DFT-r2SCAN predicts that a neutral Pd vacancy (7-fold site) in CaPd3Ge2 in P63/mmc (36-atom cell) has a density of states N(E) averaged over approximately E_F ± 0.4 eV of 0.430 states/eV per atom. DFT-PBEsol gives a (10-10)-oriented hexagonal Ni3HfGe2 surface in #194 (7.0 Å film) a surface energy per unit area of 1.88 J/m^2. HSEsol predicts that a (10-10)-oriented hexagonal Laves phase Re2Lu surface (13.8 Å film) has a computed energy band gap of 0.00 eV. vdW-DF3-opt2 gives the (110) surface of VMo in Pm-3m (12.9 Å film) a surface energy per unit area of 3.01 J/m^2. DFT-r2SCAN gives a neutral Ge monovacancy (V_Ge) in hexagonal Cu3SrGe2 in #194 (36-atom cell, from the pure elements) (remark: doubtful) an E_f of 1.19 eV. r2SCAN+rVV10 gives trigonal MoSnSe3Te in #156 a density of states N(E) averaged over approximately E_F ± 0.4 eV of 0.182 states/eV per atom. r2SCAN+rVV10 predicts that a Ta dopant on an Ag site (Ta_Ag) in chalcopyrite silver gallium telluride (1 in 8) has an energy of substitution of 3.08 eV. DFT-PBEsol predicts that a neutral Y monovacancy (V_Y) in trigonal In3Pd2Y3 in #157 (24-atom cell, from the pure elements) has an E_f of 3.08 eV. BEEF-vdW gives a neutral Pt monovacancy (V_Pt) (site 3 of 4) in tetragonal In2Pt9Mo in #123 (24-atom cell) a density of states N(E) averaged over approximately E_F ± 0.4 eV of 0.653 states/eV per atom. r2SCAN+SOC gives a neutral Zr monovacancy (V_Zr) in tetragonal ordered Zr0.5Ti1.5Ge in #107 (30-atom cell, from the pure elements) (remark: doubtful: it includes the strain energy of another functional's geometry) an E_f of 4.13 eV. DFT-r2SCAN predicts that a neutral Cu vacancy in SrCu2Se2 in P-3m1 (45-atom cell) has an average displacement of first-nearest-neighbor atoms away from the defect site of 0.031 Å and a maximum atomic displacement in the host lattice of 0.065 Å. r2SCAN+rVV10 gives tetragonal ordered Hf0.5Zr1.5Pd in #99 (remark: doubtful: it includes the strain energy of another functional's geometry) a formation energy of -0.51 eV/atom. DFT-HSE06 predicts that a neutral Bi monovacancy (V_Bi) in rhombohedral Al2Bi2SrO7 in #155 (48-atom cell) has a computed largest energy gap near the Fermi level of 2.249 eV, a computed gap between the highest occupied and lowest unoccupied levels of 2.249 eV, a net spin magnetic moment per cell of 3 Bohr magnetons and a highest spin magnetic moment among all atomic sites of 0.765 Bohr magnetons. r2SCAN+D3(BJ) gives a 2D form of monoclinic ordered Hf0.5Ti0.5S2 in #12 (2 layers) a cleavage energy of 0.39 J/m^2. r2SCAN+rVV10 predicts that a Hf dopant on a Ti site (Hf_Ti) in monoclinic Ni2TiTe3 in #11 (1 in 4) has a lattice parameter along the a axis of 7.359 Å, a unit cell dimension b of 3.813 Å, a c of 10.17 Å, an avg. dopant–NN distance (10 neighbors) of 2.839 Å and a volumetric strain based on volume per atom of 1.367 %. DFT-r2SCAN predicts that a (110)-oriented tetragonal IrTaHf2 surface in #123 (9.2 Å film) has a density of states N(E) averaged over approximately E_F ± 0.2 eV of 0.784 states/eV per atom.